DFT-r2SCAN predicts that La2Ru2Zn3 (C2/m) has a plasma frequency of 2.81 eV, a rms Fermi velocity of 3.29 ×10⁵ m/s, a resistivity times mean free path of 22.5 ×10⁻¹⁶ Ω m², a lowest plasma frequency of 2.03 eV, a highest plasma frequency of 3.57 eV and a resistivity times mean free path along best axis of 15.3 ×10⁻¹⁶ Ω m².
DFT-r2SCAN gives Co2 Ga2 Sr1 (No. 139) a plasma frequency of 0.75 eV, a rms Fermi velocity of 2.38 ×10⁵ m/s, a resistivity times mean free path of 215 ×10⁻¹⁶ Ω m², a lowest plasma frequency of 0.62 eV, a highest plasma frequency of 0.81 eV and a resistivity times mean free path along best axis of 186 ×10⁻¹⁶ Ω m².
DFT-r2SCAN predicts that LaScMgSn2 (I-4m2) has a plasma frequency of 2.69 eV, a rms Fermi velocity of 4.59 ×10⁵ m/s, a resistivity times mean free path of 32.3 ×10⁻¹⁶ Ω m², a lowest plasma frequency of 2.26 eV, a highest plasma frequency of 3.39 eV and a resistivity times mean free path along best axis of 21.2 ×10⁻¹⁶ Ω m².
DFT-r2SCAN predicts that Ni1 Pd1 Ti2 (No. 25) has a plasma frequency of 3.53 eV, a rms Fermi velocity of 2.70 ×10⁵ m/s, a resistivity times mean free path of 11.7 ×10⁻¹⁶ Ω m², a lowest plasma frequency of 2.51 eV, a highest plasma frequency of 4.53 eV and a resistivity times mean free path along best axis of 7.40 ×10⁻¹⁶ Ω m².